First-principles data

According to HSE06, orthorhombic Al3O6Sc (space group Pna21) has a calculated minimum direct band gap of 6.93 eV.
At the HSE06 level, tetragonal Ba4GeTe2 (space group I-42d) shows a calculated minimum direct band gap of 1.01 eV and a calculated fundamental gap including spin–orbit effects of 0.95 eV.
At the r2SCAN level, cubic BiS6Y3 (space group Ia-3) shows a calculated minimum direct band gap of 2.20 eV and a calculated fundamental gap including spin–orbit effects of 1.57 eV.
At the HSE06 level, orthorhombic BeCo2O4 (space group Pnma) shows a calculated minimum direct band gap of 3.74 eV, a mass per unit volume of 5.65 g cm⁻³ and a ΔE vs. competing phases of 29 meV atom⁻¹.
At the HSE06 level, garnet-type Ca3O12Te2Zn3 shows a calculated minimum direct band gap of 4.29 eV.
According to HSE06, rhombohedral GaO3Sb (space group R-3) has a calculated minimum direct band gap of 4.65 eV and a calculated fundamental gap including spin–orbit effects of 4.25 eV.
At the HSE06 level, cubic LaNa3O6 (space group P213) shows a calculated minimum direct band gap of 5.15 eV.
According to HSE06, Er3Sb5O12 (space group I-43m) (remark: 4f levels left out) has a calculated minimum direct band gap of 4.24 eV.
According to HSE06, tetragonal Ca3CdO4 (space group I4/mmm) has a calculated minimum direct band gap of 4.09 eV and a mass per unit volume of 4.54 g cm⁻³.
According to HSE06, monoclinic SSe8 (space group C2) has a calculated minimum direct band gap of 1.87 eV and a calculated fundamental gap including spin–orbit effects of 1.68 eV.
At the r2SCAN level, orthorhombic GaN3W (space group Cmme) shows a calculated minimum direct band gap of 1.05 eV.
At the HSE06 level, orthorhombic AgF3Mg (space group Pnma) shows a calculated minimum direct band gap of 4.28 eV and a calculated fundamental gap including spin–orbit effects of 4.14 eV.
At the HSE06 level, orthorhombic K3RbTe4 (space group Pmm2) shows a calculated minimum direct band gap of 1.65 eV.
At the r²SCAN+U level, monoclinic AgO4V (space group C2/c) shows a calculated minimum direct band gap of 0.94 eV.
As measured, LaCuOS (P4/nmm) has a band gap of 3.1 eV (ZrCuSiAs type, direct) and a band gap of 3.1 eV (298 K). At the HSE06 level, tetragonal lanthanum copper oxysulfide (LaCuOS) (space group P4/nmm) shows a calculated minimum direct band gap of 2.89 eV and a calculated fundamental gap including spin–orbit effects of 2.89 eV.
At the HSE06 level, Ho3CuGeS7 (space group P63) (remark: 4f levels left out) shows a calculated minimum direct band gap of 2.78 eV and a calculated fundamental gap including spin–orbit effects of 2.77 eV.